Computed values

N solute atom at the [1-10]-axis Σ11 symmetric tilt CSL boundary on the (113) plane of fcc Cu, one solute atom per 0.85 nm² by r2SCAN meta-GGA (remark: only its sign was checked against measurements) → ΔW_sep per solute atom (Rice-Wang), solute at the most stable site of either fracture surface, negative for embrittlement -0.58 eV, change in the Griffith work of interfacial separation due to the solute (most stable site on either fracture surface) -0.11 J m-2
B at the Σ9 symmetric tilt grain boundary with [1-10] tilt axis and (221) habit plane in fcc Rh, one solute atom per 0.87 nm² by RPBE (remark: only its sign in r2SCAN was checked against measurements) → Δ(2γ_int) per solute atom in the Rice-Wang model, solute in the as-cleaved position (negative = embrittling) 0.48 eV